[r²SCAN] Sr3Sn4 [Immm]: heat of formation = -0.65 eV per atom
[r2SCAN+rVV10] C12H26Br2N2O2 [P-1]: heat of formation = -0.30 eV per atom